Computed values

| formula | symmetry | case | theory | remark | result |
|---|---|---|---|---|---|
| CO adsorbed on bare ZrN(100) | - | coverage 0.73 per nm², intact | vdW-DF2 | - | shortest adsorbate–surface C–Zr distance 2.28 Å |
| surface reaction SiHCl3* → SiCl3* + H* on NiSi (111), Ni/Si-terminated, carrying 1.9 EtCp per nm² beforehand | - | cell cross-section 1.54 nm^2 | optB88-vdW//rev-vdW-DF2 | the same calculation in rev-vdW-DF2 missed its lab check on clean surfaces' barriers; the saddle is mainly another motion than the bond's breaking; the clean surface's cell may differ in width | transition-state energy relative to that on the clean surface, both referenced to the gas phase -0.20 eV |
| m-HfO2(-111) (bare, then O exchanged for 2 Cl, 3.1/nm²) | - | recoil ejection of Hf from the surface, kick along the outward normal to the Hf atom, which has 4 Hf-O and 2 Hf-Cl bonds to the surface and lies 2.33 Å below the highest atom, 1.31 nm² cell at 0 K, one trajectory after a recoil of 21.91 eV, the departing fragment being the kicked atoms with any ligands that hung on them, less any that have broken away | r2SCAN molecular dynamics | may be off, as the trajectory didn't conserve energy well | force pulling the departing fragment back at t = 123.71 fs 4.74 eV/Å; force pulling the departing fragment back at t = 193.58 fs -3.04 eV/Å; force pulling the departing fragment back at t = 243.68 fs -1.41 eV/Å; force pulling the departing fragment back at t = 284.27 fs 3.89 eV/Å; force pulling the departing fragment back at t = 380.06 fs 2.86 eV/Å |
| amorphous SiOCN with 11% H (modelled as Si40O40N18C10H14) | - | reaction Si-C + CH3OH → Si-OCH3 + H-C of one molecule with one Si-C bond, at one 1.86 Å bond picked as typical, with the attacked Si bonded to 2 O, 1 N and 1 C, and the leaving C to 2 H and 2 Si at angles of 109°, 110° and 112° to the bond | transition-state theory on r2SCAN+rVV10 | not checked against measurements; the glass is a bond-switching model; no tunnelling or back reaction | common logarithm of the preexponential factor A in s⁻¹ (T = 900 °C, zero-point contribution included) 12.3 |
| amorphous phase of Ti45N30O25 | - | liquid-quenched, without atomic vibrations | PBEsol + Kubo-Greenwood | the same calculation in r2SCAN missed its lab check on glasses; the true value may be far higher, owing to localization; a learned potential made the glass | residual resistivity ρ0 325 μΩ-cm |
| InSb | F-43m | pure shear stress on the (111) plane in the [11-2] direction | RPBE | - | Cauchy shear stress τ under 1.4% shear deformation 0.21 GPa; Cauchy shear stress τ under 3.5% shear deformation 0.51 GPa; Cauchy shear stress τ under 7% shear deformation 0.97 GPa; Cauchy shear stress τ under 10.5% shear deformation 1.36 GPa; Cauchy shear stress τ under 14% shear deformation 1.69 GPa; Cauchy shear stress τ under 17.5% shear deformation 1.96 GPa |
| Si4O5N2 on Si(001) | - | Si atom (bonded to 2 O at 1.65 to 1.68 Å, 1 N at 1.79 Å and 1 Si at 2.43 Å; 2.1 Å from the defect's centre; 1.5 Å into the amorphous Si4O5N2 from the interface) at an O vacancy with added H (charge +1; 0.1 Å into the Si from the interface) in a stack | PBEsol ΔSCF on HSE06 geometries | atoms' shifts narrowly missed their lab check; one small model of the interface; the frozen core made Si's shifts 12% too large in test molecules; includes this model's interface dipole | Si 2p XPS chemical shift from the mean binding energy inside the defect-free silicon 3.27 eV; Si 2p initial-state shift with respect to the average binding energy in the interior of the silicon without the defect 2.27 eV; Si 2p final-state shift, referenced to the mean peak position in the interior of the pristine Si 1.00 eV |
| Ta–N bond cleavage in TaO(OH)2-NHTaO(OH)2 (a cluster model of the oxidized tantalum nitride surface) by F⁻ in aqueous solution | - | 1 M etchant, 3 more waters treated explicitly, bond from the metal to the incoming group forms first | LC-ωPBE-D3(BJ)/SMD//B3LYP-D4 | this method missed its lab check; includes the metal's uptake of water; the metal may hold too few waters; forms with a further bridge, which can be much lower, were left out | ΔG(separated reactants → reactant complex) at 25 °C -93.4 kJ/mol; Gibbs free energy of the first transition state (Ta-F bond formation) relative to the separated reactants at 25 °C -82.1 kJ/mol; free energy at 25 °C of the intermediate with the bond unbroken and a new non-aqua ligand on the metal centre, relative to the isolated reactants -154.5 kJ/mol; Gibbs free energy change ΔG on going from the separated reactants to the second TS (Ta–N scission) at 25 °C -110.5 kJ/mol; product-complex free energy at 25 °C, referenced to the free reactants -187.6 kJ/mol |
| β-Si3N4(0001) with 6.0 NH2 and 6.0 NH per nm² | - | C atom (in a molecule with no bond to the surface; bonded to O and 3 C; C-O 1.42 Å, C-C 1.53 Å) of intact adsorbed Hf(OtBu)4, coverage 0.67 per nm² | r2SCAN ΔSCF on r2SCAN+rVV10 geometries | its lab check passed, but had no case like this | C 1s core-level binding energy (CLBE, from the surface's pre-adsorption vacuum level, aligned to one measured peak) 291.68 eV |
| first transition state in the aqueous cleavage of the Si-P bond of SiF3-PH2 (a cluster model of phosphorus-doped silicon) by HF | - | 3 further explicit waters, etchant at 1 mol/L, associative path; at this point: Si-F forms and 2 H transfers | ωB97M-V/SMD//B3LYP-D4 | - | bond order (Wiberg) of the Si–P linkage to the departing fragment 0.99; IAO net charge q(Si) of the central atom 1.76 e; IAO partial charge of the leaving phosphorus atom -0.13 e; Si-F Wiberg bond order (forming bond) 0.12 |
| Cl on O's site in amorphous InGaZnO4 of low density (5.53 g/cm³) | - | at an O site originally bonded to Zn at 2.07 Å, In at 2.09 Å, In at 2.15 Å, Zn at 2.17 Å, Fermi level at the conduction band minimum, against ½Cl2 and ½O2 | hybrid DFT (HSE06) | a learned potential made the glass; not checked against measurements; one site in one model; includes a lasting rearrangement of the glass | ΔEf (charge +1) 1.62 eV |
| luzonite Ga3AlAs4 | P-43m | W on Ga's site, an ordered alloy | hybrid DFT (HSE06) | - | most positive stable charge 1 e |
| diamond(111), with one H on each top C atom, after replacing 4.6 H per nm² by Cl | - | 0.88 nm^2 surface supercell | r2SCAN+rVV10 | - | initial-state mean Bader charge of the surface carbon atoms that go on to bond 1 added Cl 0.02 e; q_C from Bader analysis, averaged over surface C with 1 bonded added Cl, after modification 0.09 e; mean interatomic distance, prior to modification, along the C–C back bonds that stay intact, for surface C binding 1 added Cl 1.532 Å; ⟨d(C–C)⟩ of the intact back bonds after modification for surface C bonded to 1 of the added Cl atoms 1.534 Å |
| 4H-SiC | - | substitutional Be on the Si site, 4H polytype, charge -1, spin 1/2, on the hexagonal site of Si, about Cs symmetry, nucleus: C with 4 Si at 1.88 to 1.90 Å, 2.95 Å from the atom with the most spin | r2SCAN on HSE06 geometries | - | ∫(ρ↑ − ρ↓) dV over the atom's Voronoi cell 0.040 electrons |
| α-cristobalite SiO2(101) with 2.4 OSiMe3 and 2.4 OH per nm² | - | band of the rock of CH3 bonded to Si (the highest in wavenumber of 3 such; 3 modes per cell) at the reacting site after the step O-H* + SiMe3(NMe2) → O-SiMe3* + HNMe2, 1.6 nm² cell | r2SCAN+rVV10 | such values missed their lab check in r2SCAN+rVV10; one of several forms of this termination; the product may have lower forms | intensity-weighted average harmonic wavenumber 859 1/cm; harmonic frequency with H replaced by D 750 1/cm |
| InSb (space group F-43m) doped with 4.5×10²⁰ cm⁻³ Bi occupying 3.12% of the Sb sublattice | - | periodically arranged neutral impurities, cell dimensions from r2SCAN+rVV10 for the undoped crystal, no spin-orbit interaction | LAK on r2SCAN geometries | not checked against measurements | shift of the valence band maximum on doping, referenced to the host atomic cores 0.018 eV; Bloch character retained by the valence band edge 100 %; proportion of the VBM wavefunction residing on Bi 2.7 %; EC(doped) − EC(undoped) with the host cores aligned -0.031 eV; fraction of spectral weight preserved at the conduction band edge 99 %; Bi character at the bottom of the conduction band 1.7 % |